Computed values

Compound; Space group; Method; Result
YbNi2F8; C2; r2SCAN+U; magnitude of the Yb spin magnetic moment with spin-orbit coupling 0.89 μB
VCrPt6; P-6m2, #187; r2SCAN meta-GGA; "magnitude of the V spin magnetic moment with spin-orbit coupling 1.34 μB; magnitude of the Cr spin magnetic moment with spin-orbit coupling 3.15 μB; spin contribution to the total magnetic moment with SOC 1.14 μB per formula unit"
TiTaPd6; P4/mmm; r2SCAN meta-GGA; magnitude of the Ti spin magnetic moment with spin-orbit coupling 0.73 μB
NaIn2PuI6; R3, #146; r2SCAN+rVV10; "magnitude of the Pu spin magnetic moment with spin-orbit coupling 4.75 μB; spin contribution to the total magnetic moment with SOC 4.87 μB per formula unit"
TaCoAl2; P4/mmm, #123; r2SCAN meta-GGA; magnitude of the Co spin magnetic moment with spin-orbit coupling 0.78 μB
CsTiSnBr6; C2, #5; r2SCAN+U+rVV10; "magnitude of the Ti spin magnetic moment with spin-orbit coupling 0.88 μB; spin contribution to the total magnetic moment with SOC 1.00 μB per formula unit"
TaCoIrPt; Pmmm, #47; r2SCAN meta-GGA; magnitude of the Co spin magnetic moment with spin-orbit coupling 1.57 μB
EuPt2(SO4)4; C2/m; r2SCAN meta-GGA; "magnitude of the Eu spin magnetic moment with spin-orbit coupling 6.18 μB; magnitude of the Pt spin magnetic moment with spin-orbit coupling 0.21 μB; spin contribution to the total magnetic moment with SOC 5.21 μB per formula unit"
Ca2PuBr6; R-3, #148; r2SCAN+rVV10; "magnitude of the Pu spin magnetic moment with spin-orbit coupling 5.38 μB; spin contribution to the total magnetic moment with SOC 5.87 μB per formula unit"
GdPaO4; R-3m, #166; r2SCAN meta-GGA; magnitude of the Gd spin magnetic moment with spin-orbit coupling 6.86 μB
K2AgNp2Se6; P-1, #2; r2SCAN+rVV10; magnitude of the Np spin magnetic moment with spin-orbit coupling 2.79 μB
Bi2MgMnS4Br2; C2/m, #12; r2SCAN meta-GGA; magnitude of the Mn spin magnetic moment with spin-orbit coupling 4.32 μB